formula	system	method	remark	result
α-cristobalite SiO2(101) with 4.9 Si-H per nm²	reaction Si-H* + Hf(MeCp)2Me(OMe) → Si-Hf(MeCp)2(OMe)* + CH4 (Hf(MeCp)2Me(OMe) = methoxo(methyl)bis(methylcyclopentadienyl)hafnium), 1.63 nm² cell	ωB97M-V//r2SCAN+rVV10	not checked against measurements	energy change of reaction from isolated reactants to adsorbed products -1.10 eV; overall energy change of reaction from isolated reactants to isolated products -0.91 eV; gaseous product desorption energy 0.19 eV
TiN(100) (clean surface)	reaction [C4H6O2]H* + RuO4 → [C4H6O2]ORuO2(OH)* at a full inhibitor layer of butanoic acid (bound by nPrCOOH → C4H7O2* + ½ H2; 5.6 per nm²), simulation cell cross-section 1.78 nm²	rev-vdW-DF2//r2SCAN+rVV10	not checked against measurements	energy change of reaction from isolated reactants to adsorbed products -0.74 eV
amorphous HfO2 with 6.7 OH per 100 Å² of surface	reaction O-H* + HfCl4 → O-HfCl3* + HCl at a full inhibitor layer of 1,2,4-triazole (bound by triazole + OH* → C2H2N3* + H2O; 4.2 per nm²), less one molecule per cell,, simulation cell cross-section 1.19 nm²	rev-vdW-DF2//r2SCAN+rVV10	not checked against measurements; one patch of a glass that a learned potential made; other bonds change too	overall energy change of reaction from isolated reactants to isolated products -0.41 eV
bare Ru(0001)	reaction Mn(EtCp)2 → C14H17Mn* + H* (by C-H scission; Mn(EtCp)2 = bis(ethylcyclopentadienyl)manganese), 1.01 nm² cell	optB88-vdW//r2SCAN+rVV10	not checked against measurements; other bonds change too; the gas's spin state is unsure	reaction energy from the separated reactants to the adsorbed products, with the surface annealed -4.54 eV
W(110) (clean surface)	reaction [C4H9S]* + Hf(NO3)4 → NO3* + [C4H9S]Hf(NO3)3 at a full inhibitor layer of butanethiol (bound by BuSH → C4H9S* + ½ H2; 6.1 per nm²), less one molecule per cell,, simulation cell cross-section 1.48 nm²	optB88-vdW//r2SCAN+rVV10	not checked against measurements; other bonds change too; the reference layer relaxed to a lower form	overall energy change of reaction from isolated reactants to isolated products -4.95 eV
β-Si3N4(0001) with Si-H and NH surface densities of 6.0 and 6.0 nm⁻²	reaction Si-H* + Ru(EtCp)2 → Si-Ru(EtCp)* + EtCpH (Ru(EtCp)2 = bis(ethylcyclopentadienyl)ruthenium), simulation cell cross-section 1.50 nm²	ωB97M-V//r2SCAN+rVV10	not checked against measurements	energy change of reaction from isolated reactants to adsorbed products 1.54 eV; overall energy change of reaction from isolated reactants to isolated products 1.99 eV; gaseous product desorption energy 0.44 eV
Cu(100) (clean surface)	reaction [C4H9S]* + MoCl5 → Cl* + [C4H9S]MoCl4 at a full inhibitor layer of butanethiol (bound by BuSH → C4H9S* + ½ H2; 5.9 per nm²), less one molecule per cell,, simulation cell cross-section 1.01 nm²	optB88-vdW//r2SCAN+rVV10	not checked against measurements; the reference layer relaxed to a lower form	overall energy change of reaction from isolated reactants to isolated products -0.31 eV
amorphous Al2O3 with 7.2 OH per nm², carrying the product of O-H* + RuCpEt(CO)2 → O-RuEt(CO)2* + CpH	reaction RuEt(CO)2* + H2 → RuH(CO)2* + C2H6, 1.11 nm² cell	optB88-vdW//r2SCAN+rVV10	not checked against measurements; one patch of a glass that a learned potential made; the precursor's own reaction is doubtful; the slab has a lower form	energy change of reaction from isolated reactants to adsorbed products -0.46 eV; overall energy change of reaction from isolated reactants to isolated products -0.40 eV; gaseous product desorption energy 0.06 eV
OH-terminated a-MoO3 (4.1 OH/nm²) as a model for molybdenum native oxide	reaction [C2H3O2]* + MoO2Cl2 → Cl* + [C2H3O2]MoO2Cl* at a full inhibitor layer of acetic acid (bound by AcOH + OH* → C2H3O2* + H2O; 4.1 per nm²), simulation cell cross-section 1.46 nm²	HSE06-D3(BJ)//r2SCAN+rVV10	not checked against measurements; one patch of a glass that a learned potential made; the reference layer relaxed to a lower form	energy change of reaction from isolated reactants to adsorbed products -0.81 eV
Si(100)-2×1 fully covered by H–Si–Si–NH2 dimers with the same orientation along the row	reaction Si-H* + MoOCl4 → Si-Cl* + MoHOCl3, simulation cell cross-section 1.18 nm²	optB88-vdW//r2SCAN+rVV10	not checked against measurements	energy change of reaction from isolated reactants to adsorbed products -1.03 eV; overall energy change of reaction from isolated reactants to isolated products -0.33 eV; gaseous product desorption energy 0.70 eV